Formula, Case, Functional, Remark, Result
Zr(C2H4)F3(ads) → ZrF3(ads) + C2H4(ads) on Al-terminated ZrAl3-type ZrAl3(110), -, rev-vdW-DF2, this method missed its lab check; the saddle has no imaginary mode on a rigid slab, transition-state energy relative to the adsorbed reactant 1.16 eV
reaction HCl* → Cl* + H* on Al-terminated RuAl(100) precovered with 5.6 Cl per nm², 1.07 nm² cell, rev-vdW-DF2, this method missed its lab check on clean surfaces' barriers; an adsorbed state may be short-lived; the search may have missed a lower arrangement of the layer, transition-state energy relative to the adsorbed reactant 0.40 eV
SiH3N(CH3)2* → N(CH3)2* + SiH3* on CH2CHCH2-precovered (1.7 nm⁻²) Ni/Si-terminated NiSi(111), 1.16 nm² cell, rev-vdW-DF2, this method missed its lab check on clean surfaces' barriers; an adsorbed state may be short-lived, transition-state energy relative to the adsorbed reactant 0.20 eV
Ru(acac)3(ads) → Ru(CH3C(O)CHC(CH2)O)(acac)2(ads) + H(ads) on CO-precovered Ru(0001) (5.7 CO/nm²), "1.59 nm² cell, acac: acetylacetonate", r²SCAN+rVV10//rev-vdW-DF2, the same calculation in rev-vdW-DF2 missed its lab check on clean surfaces' barriers, "transition-state energy relative to the adsorbed reactant 0.29 eV; transition-state destabilization relative to the clean surface, both energies referenced to the gas (positive = less stable) 0.37 eV"
NiCl2(ad) → NiCl(ad) + Cl(ad) on Al/Ni-terminated NiAl(110) precovered with C2H5 at 5.3 × 10¹⁴ cm⁻², 0.94 nm² cell, RPBE//rev-vdW-DF2, "the layer rearranges into a lower form than its reference; the layer has a lower arrangement that the search missed; the saddle has no imaginary mode on a rigid slab; counts from the reactant's rearranged layer; the top may be too high, as its layer is in a higher form than the reactant's", transition-state energy relative to the adsorbed reactant 0.31 eV
Si3H8(ads) → SiH3SiH2(ads) + SiH3(ads) on iPr-dad-precovered Co/Si-terminated CoSi(100) (0.6 iPr-dad per nm²), "1.56 nm² cell, iPr-dad: 1,4-diisopropyl-1,4-diazabutadiene", rev-vdW-DF2, this method missed its lab check on clean surfaces' barriers; an adsorbate has partly split; an adsorbed state may be short-lived; it may split as it lands, transition-state energy relative to the adsorbed reactant 0.38 eV
CC(O)O* → CO2* + C* on Pt(111), -, rev-vdW-DF2, this method missed its lab check, transition-state energy relative to the adsorbed reactant 0.47 eV
elementary step MoO(OH)Br2* → MoOBr2* + OH* over Mo/Si-terminated MoSi2(110) (tetragonal phase), -, rev-vdW-DF2, this method missed its lab check, transition-state energy relative to the adsorbed reactant 0.69 eV
reaction AlH3(N(CH3)3)* → AlH2(N(CH3)3)* + H* on Mo(110) precovered with 2.9 (CH3)3CN per nm², 1.75 nm² cell, RPBE//rev-vdW-DF2, it may split as it lands, transition-state energy relative to the adsorbed reactant 0.18 eV
reaction Co(EtCp)2* → Co(cyclo[C(CHCH3)CHCHCHCH])(EtCp)* + H* on Si-terminated CoSi2(111) precovered with 5.4 Cl per nm², 1.49 nm² cell, rev-vdW-DF2, "this method missed its lab check on clean surfaces' barriers; includes a transfer of charge that depends on the cell, and is probably overstated", transition-state energy relative to the adsorbed reactant 1.29 eV
reaction Hf(NH3)(Cp)* → Hf(NH2)(Cp)* + H* on Hf/N-terminated HfN(100), -, optB88-vdW//rev-vdW-DF2, "the same calculation in rev-vdW-DF2 missed its lab check; the barrier may be too low, as DFT didn't follow the whole path", transition-state energy relative to the adsorbed reactant 0.29 eV
reaction Al(N(CH3)2)3* → Al(N(CH3)2)2* + N(CH3)2* on Al/Sc-terminated Al3Sc(111) precovered with 2.0 Me-amd per nm², "2.03 nm² cell, Me-amd: N,N'-dimethylacetamidinate", RPBE//rev-vdW-DF2, "the reactant is unbound in this method, so this means little", transition-state energy relative to the adsorbed reactant 0.77 eV
the reaction SiH3CH3* → CH3* + SiH3* on Si-terminated TaSi2(10-12) precovered with 17.7 Ta per nm², 1.53 nm² cell, rev-vdW-DF2, "this method missed its lab check on clean surfaces' barriers; it may split as it lands; the layer has a lower arrangement that the search missed; the barrier may be too high, as the path starts above the reactants' lowest state", transition-state energy relative to the adsorbed reactant 0.77 eV
Al(N(CH3)2)2(C5H5)* → Al(N(CH3)2)(C5H5)* + N(CH3)2* on IrAl(110) (Al/Ir termination), -, rev-vdW-DF2, "this method missed its lab check; an adsorbate's ring lies on the surface, and has nearly left its metal", transition-state energy relative to the adsorbed reactant 1.11 eV
reaction RhCp(CO)* → Rh(CO)* + (Cp)* on Rh(100), -, rev-vdW-DF2, "this method missed its lab check; a ligand is bound by another atom than usual; an adsorbate's ring lies on the surface, and has nearly left its metal", transition-state energy relative to the adsorbed reactant 0.58 eV
the reaction AlI3* → AlI2* + I* on Al/Co-terminated CoAl(110) precovered with 3.3 I per nm², 0.91 nm² cell, r²SCAN+rVV10//rev-vdW-DF2, the same calculation in rev-vdW-DF2 missed its lab check on clean surfaces' barriers; the slab's lower magnetic state isn't used, "transition-state energy relative to the adsorbed reactant 0.24 eV; E_TS − E(gas-phase reactant) -2.69 eV; transition-state destabilization relative to the clean surface, both energies referenced to the gas (positive = less stable) 1.02 eV"